At the r²SCAN level, cubic F₆ZnZr shows a shear modulus of 33 GPa and a Young's modulus of 89 GPa.
At the r²SCAN level, B₂C₂Mg (Pnnm) shows a shear modulus of 127 GPa and a Young's modulus of 296 GPa.
At the GGA-PBEsol level, CuGeTb (P6₃mc) shows a shear modulus of 61 GPa and a Young's modulus of 153 GPa.
According to r²SCAN, Ti2SnN (P63/mmc) has a shear modulus of 80 GPa and a Young's modulus of 202 GPa.
According to r²SCAN, F₆PbRu (P1̄) has a shear modulus of 11 GPa and a Young's modulus of 30 GPa.
At the r²SCAN level, AlIn₂N₃ (P6₃mc) (NSP calculation) shows a shear modulus of 68.7 GPa and a Young's modulus of 180 GPa.
At the r²SCAN level, Ho₅Ir₂O₁₂ (C2/m) shows a shear modulus of 72 GPa and a Young's modulus of 190 GPa.
At the r²SCAN level, SrAl2Sb2O7 (R-3) shows a shear modulus of 30 GPa and a Young's modulus of 79 GPa.
At the r²SCAN level, Ga₂Ti (I4₁/amd) shows a shear modulus of 76 GPa and a Young's modulus of 188 GPa.
According to r²SCAN, NiSi₂Th₃ (Pnma) has a shear modulus of 40 GPa and a Young's modulus of 105 GPa.
According to r²SCAN, HfGe2 (Cmcm) has a shear modulus of 74.3 GPa and a Young's modulus of 185 GPa.
At the r²SCAN level, N₈Sc₅Zr₃ (R3̄m) shows a shear modulus of 173 GPa and a Young's modulus of 416 GPa.
According to r2SCAN+rVV10, MnN (F4̄3m) has a shear modulus of 38 GPa and a Young's modulus of 105 GPa.
According to r2SCAN+rVV10, BaI₈Na₆ (Fm3̄m) has a shear modulus of 9 GPa and a Young's modulus of 23 GPa.
At the r2SCAN+rVV10 level, AsInTeZn (R3m) shows a shear modulus of 26 GPa and a Young's modulus of 67 GPa.
According to r²SCAN, CaPdSn (Pnma) has a shear modulus of 26 GPa and a Young's modulus of 70.3 GPa.
According to r²SCAN, Ba3Ru2O9 (R-3c) has a shear modulus of 31 GPa and a Young's modulus of 83 GPa.
At the r²SCAN level, H₆NbZr₂ (Immm) shows a shear modulus of 21 GPa and a Young's modulus of 60 GPa.
At the r2SCAN+rVV10 level, Cs₃IO (P6₃/mmc) shows a shear modulus of 7 GPa and a Young's modulus of 18 GPa.
At the r²SCAN level, CaIn₃ (Pm3̄m) shows a shear modulus of 25 GPa and a Young's modulus of 64 GPa.
At the r²SCAN level, RuIr3O8 (Immm) shows a shear modulus of 108 GPa and a Young's modulus of 288 GPa.
According to r²SCAN, Cs₂H₆Pt (Fm3̄m) has a shear modulus of 5 GPa and a Young's modulus of 14 GPa.
At the r²SCAN level, Cu₂GaGeLa (P4/nmm) shows a shear modulus of 56 GPa and a Young's modulus of 142 GPa.
At the r²SCAN level, Cl₃RbSr (R3̄) shows a shear modulus of 5 GPa and a Young's modulus of 15 GPa.